crystal & system & functional & remark & result \\
\hline
amorphous HfO2 with 6.7 OH per nm² & reaction WCl5 → WCl4* + Cl*, 1.19 nm² cell, gas at 10 Pa & transition-state theory on rev-vdW-DF2//r²SCAN+rVV10 & this method missed its lab check on sticking probabilities; a higher saddle may lie on the way; includes a rearrangement of the surface; one patch of a glass that a learned potential made; other bonds change too & Arrhenius activation energy of the reaction from the adsorbed state (250 °C) 0.32 eV; log10 of the rate constant of the reaction from the adsorbed state in s⁻¹ (250 °C) 8.8; log10 of the forward rate per site in s⁻¹, ignoring the reverse reaction (250 °C) 4.1 \\
amorphous Si3N4 with 4.3 NH2 and 4.3 NH per nm² & reaction N-H* + Hf(NMe2)4 → N-Hf(NMe2)3* + HNMe2 (Hf(NMe2)4 = tetrakis(dimethylamido)hafnium) at a full inhibitor layer of dichlorodimethylsilane (bound by SiMe2Cl2 + H* → SiC2H6Cl* + HCl; 2.6 per nm²), less one molecule per cell,, 1.16 nm² cell, gas at 10 Pa & transition-state theory on rev-vdW-DF2//r²SCAN+rVV10 & not checked against measurements; its edge-sharing tetrahedra may be unusually reactive; one patch of a glass that a learned potential made; the slab has a lower form; with estimated vibrations & Arrhenius activation energy of the reaction from the adsorbed state (250 °C) 1.01 eV; log10 of the rate constant of the reaction from the adsorbed state in s⁻¹ (250 °C) -0.6; log10 of the reverse rate constant in s⁻¹ (250 °C) 4.3; log10 of the reaction probability per collision (250 °C) -13.4 \\
amorphous Al2O3 with 7.2 OH per nm² & reaction Mo(cht)(CO)3 → Mo(cht)(CO)2* + CO (Mo(cht)(CO)3 = tricarbonyl(cycloheptatriene)molybdenum) at a full inhibitor layer of (dimethylamino)trimethylsilane (bound by SiMe3(NMe2) + H* → SiC3H9* + C2H7N; 2.7 per nm²), 1.11 nm² cell, gas at 10 Pa & transition-state theory on HSE06-D3(BJ)//r²SCAN+rVV10 & not checked against measurements; a spectator ligand has slipped on or left its metal; one patch of a glass that a learned potential made; the slab has a lower form; with estimated vibrations & Arrhenius activation energy of the reaction from the adsorbed state (250 °C) 2.25 eV; log10 of the rate constant of the reaction from the adsorbed state in s⁻¹ (250 °C) -9.9; log10 of the reverse rate constant in s⁻¹ (250 °C) 9.1; log10 of the reaction probability per collision (250 °C) -20.6 \\
TiN (100), bare & reaction Ru(tmm)(CO)3 → Ru(tmm)(CO)2* + CO* (Ru(tmm)(CO)3 = tricarbonyl(trimethylenemethane)ruthenium) at a full inhibitor layer of HCOOH (bound by HCOOH → CHO2* + ½ H2; 5.6 per nm²), less one molecule per cell,, in-plane cell area 1.78 nm², pressure of the gas 10 Pa & transition-state theory on rev-vdW-DF2//r²SCAN+rVV10 & not checked against measurements; from a constrained structure, not a true saddle; its electronic state is in doubt; the top may be a constrained point on the way into the layer; with estimated vibrations & Arrhenius activation energy of the reaction from the adsorbed state (250 °C) 1.56 eV; log10 of the rate constant of the reaction from the adsorbed state in s⁻¹ (250 °C) -1.9; log10 of the reverse rate constant in s⁻¹ (250 °C) 7.4; log10 of the forward rate per site in s⁻¹, ignoring the reverse reaction (250 °C) -8.9 \\
a-SiO₂ slab with 4.1 surface OH per nm² & reaction O-H* + HfCl4 → O-HfCl3* + HCl at a full inhibitor layer of CF3COOH (bound by CF3COOH + OH* → C2O2F3* + H2O; 3.4 per nm²), less one molecule per cell,, in-plane cell area 1.45 nm², pressure of the gas 10 Pa & transition-state theory on optB88-vdW//r²SCAN+rVV10 & not checked against measurements; one patch of a glass that a learned potential made; the slab has a lower form; with estimated vibrations & Arrhenius activation energy of the reaction from the adsorbed state (250 °C) 0.47 eV; log10 of the rate constant of the reaction from the adsorbed state in s⁻¹ (250 °C) 8.6; log10 of the reverse rate constant in s⁻¹ (250 °C) 12.0; log10 of the reaction probability per collision (250 °C) -0.7 \\
bare (0001) face of ruthenium & reaction HfCpCl3 → Hf(C5H5)Cl2* + Cl* (HfCpCl3 = trichloro(cyclopentadienyl)hafnium) at a full inhibitor layer of (dimethylamino)trimethylsilane (bound by SiMe3(NMe2) → SiC5H14N* + ½ H2; 1.9 per nm²), in-plane cell area 1.57 nm², pressure of the gas 10 Pa & transition-state theory on rev-vdW-DF2//r²SCAN+rVV10 & not checked against measurements; from a constrained structure, not a true saddle; the inhibitors move aside, over an unknown barrier; the top may be a constrained point on the way into the layer; with estimated vibrations & Arrhenius activation energy of the reaction from the adsorbed state (250 °C) 0.57 eV; log10 of the rate constant of the reaction from the adsorbed state in s⁻¹ (250 °C) 6.6; log10 of the reverse rate constant in s⁻¹ (250 °C) 2.6; log10 of the forward rate per site in s⁻¹, ignoring the reverse reaction (250 °C) -3.8 \\
clean TiSi₂(001) with the C54 structure & reaction HfCp2Me2 → Hf(C5H5)Me2* + C5H5* (HfCp2Me2 = bis(cyclopentadienyl)dimethylhafnium), in-plane cell area 1.57 nm², pressure of the gas 10 Pa & transition-state theory on optB88-vdW//r²SCAN+rVV10 & r2SCAN+rVV10 missed its lab check on sticking probabilities; a lower, reacted state exists; other bonds change too; the saddle may be that of another motion; the slab has a lower form & Arrhenius activation energy of the reaction from the adsorbed state (250 °C) 0.32 eV; log10 of the rate constant of the reaction from the adsorbed state in s⁻¹ (250 °C) 7.7; log10 of the reverse rate constant in s⁻¹ (250 °C) -0.6; log10 of the forward rate per site in s⁻¹, ignoring the reverse reaction (250 °C) 4.1 \\
bare (110) face of tungsten & reaction Mo(PhEt)2 → C16H19Mo* + H* (by C-H scission; Mo(PhEt)2 = bis(ethylbenzene)molybdenum) at a full inhibitor layer of aniline (bound by aniline → C6H6N* + ½ H2; 2.0 per nm²), less one molecule per cell,, in-plane cell area 1.48 nm², pressure of the gas 10 Pa & transition-state theory on rev-vdW-DF2//r²SCAN+rVV10 & not checked against measurements; with estimated vibrations & Arrhenius activation energy of the reaction from the adsorbed state (250 °C) 0.29 eV; log10 of the rate constant of the reaction from the adsorbed state in s⁻¹ (250 °C) 10.3; log10 of the reverse rate constant in s⁻¹ (250 °C) 9.5 \\